Calculated properties

Calculations on a neutral Rh-site vacancy (7-fold site) in Sr$_{3}$Rh$_{7}$Cu$_{2}$ in C2/m, #12 (calculated in a cell of 36 atoms) with HSE06 yield a density of states within about 0.4 eV of the Fermi level of 0.586 states/eV per atom.
Calculations on TaS2 in R-3m with HSE06+D3(BJ) yield a density of states within about 0.4 eV of the Fermi level of 0.345 states/eV per atom.
With r2SCAN, we obtain for La$_{2}$Pd$_{6}$Zn in P$\bar{3}$m1, #164 a density of states within about 0.4 eV of the Fermi level of 0.237 states/eV per atom.
Calculations on a neutral Rh-site vacancy in CaLaRh$_{2}$ in P4/mmm, #123 (calculated in a cell of 32 atoms) with r2SCAN+SOC yield a density of states within about 0.4 eV of the Fermi level of 0.430 states/eV per atom.
Calculations on BaRh$_{2}$P$_{2}$ in I4/mmm, #139 with LDA yield a density of states within about 0.4 eV of the Fermi level of 0.678 states/eV per atom.
With optB88-vdW, we obtain for La$_{2}$RuIrP$_{2}$O$_{2}$ in P$\bar{4}$m2, #115 a density of states within about 0.4 eV of the Fermi level of 0.177 states/eV per atom.
Calculations on Ga substituting for In in Nb3In in P4/mmm (1 in 8) with HSE06 yield a density of states within about 0.4 eV of the Fermi level of 0.469 states/eV per atom.
With HSEsol+SOC, we obtain for a Sb-for-As substitution (site 2 of 2) in La$_{8}$As$_{5}$P in I$\bar{4}$, #82 (20% Sb substitution) a density of states within about 0.4 eV of the Fermi level of 0.643 states/eV per atom.
Calculations on a neutral Mn-on-Sc antisite in ScMnRuSi$_{2}$ in I$\bar{4}$m2, #119 (calculated in a cell of 25 atoms) with r2SCAN+rVV10 yield a density of states within about 0.4 eV of the Fermi level of 0.381 states/eV per atom, a spin polarisation near the Fermi level of 14.58 %, a net spin moment of the cell of 18.24 μB and a largest spin moment on one atom of 4.258 μB.
Calculations on a Hf-for-Ti substitution in TiTa$_{6}$W in Pm$\bar{3}$, #200 (substitution level 1/4) with r2SCAN+rVV10 yield a density of states within about 0.4 eV of the Fermi level of 0.898 states/eV per atom.
With PBEsol, we obtain for a neutral Ag-on-Ir antisite in La$_{2}$IrAgZn in P$\bar{1}$, #2 (calculated in a cell of 30 atoms) a density of states within about 0.4 eV of the Fermi level of 0.749 states/eV per atom.
Calculations on a Sb-for-Se substitution (site 6 of 7) in Ti$_{2}$Pt$_{2}$SSe$_{7}$ in P3m1, #156 (substitution level 1/21) with HSE12 yield a density of states within about 0.4 eV of the Fermi level of 0.140 states/eV per atom.
With LDA, we obtain for a Zn-for-Si substitution in Ir$_{2}$Si in Pnma, #62 (substitution level 1/8) a density of states within about 0.4 eV of the Fermi level of 0.502 states/eV per atom.
Calculations on a neutral S-site vacancy (site 2 of 5) in TaW$_{3}$S$_{5}$Se$_{3}$ in P1, #1 (calculated in a cell of 24 atoms) with rVV10 (remark: doubtful: the average over energy may be far from the value at the Fermi level itself, and can even change the other way) yield a density of states within about 0.4 eV of the Fermi level of 0.182 states/eV per atom.
Calculations on the neutral B self-interstitial in chromium diboride in P6$_{3}$/mmc, #194 (calculated in a cell of 48 atoms) with HSE06 yield a density of states within about 0.4 eV of the Fermi level of 0.193 states/eV per atom.
Calculations on CuMn$_{2}$Ge$_{2}$ in P2/c, #13 with r2SCAN yield a density of states within about 0.4 eV of the Fermi level of 0.443 states/eV per atom, a spin polarisation near the Fermi level of -9.41 % and a largest spin moment on one atom of 3.083 μB.